[PBEsol] Zr2La13Ca (P4/mmm), far pair (remark: doubtful): pair interaction energy E_int (negative values indicate attraction) = 0.046 eV
[SevenNet-0 (machine-learned potential)] Ga6In6PN9As2 (P3m1), far pair: pair interaction energy E_int (negative values indicate attraction) = 0.207 eV
[PBEsol] Cu4Zn2Sn2TeS5Se2 (P1), close pair: pair interaction energy E_int (negative values indicate attraction) = 0.052 eV
[MACE-MPA-0 (machine-learned potential)] PbCu6Pt2Sr4As7 (Cm), far pair (remark: doubtful: the cells may differ in a second way, such as a distortion that only some of them made, so their differences needn't come from the stated change): pair interaction energy E_int (negative values indicate attraction) = -0.050 eV
[PBEsol] TiSr5BaO8 (P1), close pair: pair interaction energy E_int (negative values indicate attraction) = -0.105 eV
[vdW-DF3-opt1] Mo7CuN8 (Aem2), middle pair (remark: doubtful: it includes the strain energy of another functional's geometry): pair interaction energy E_int (negative values indicate attraction) = -0.009 eV
[PBEsol] Ca5H5BrCl9 (P1), middle pair: pair interaction energy E_int (negative values indicate attraction) = 0.000 eV
[SevenNet-l3i5 (machine-learned potential)] Pd25Ta9Si2 (Cm), close pair: pair interaction energy E_int (negative values indicate attraction) = 0.164 eV
[BEEF-vdW] Hf3Sr3HO8 (I4), far pair (remark: doubtful: it includes the strain energy of another functional's geometry): pair interaction energy E_int (negative values indicate attraction) = -0.203 eV
[HSE06] Sn3Ge6Si14P (P1), middle pair (remark: doubtful: it includes the strain energy of another functional's geometry): pair interaction energy E_int (negative values indicate attraction) = 0.539 eV
[r2SCAN] ordered Y2Ru3Si0.5Ge4.5 (P-1), close pair: pair interaction energy E_int (negative values indicate attraction) = -0.003 eV
[r²SCAN+rVV10] Mn3Ir2Pt10Ga (Pmm2), far pair (remark: doubtful: it includes the strain energy of another functional's geometry): pair interaction energy E_int (negative values indicate attraction) = 0.120 eV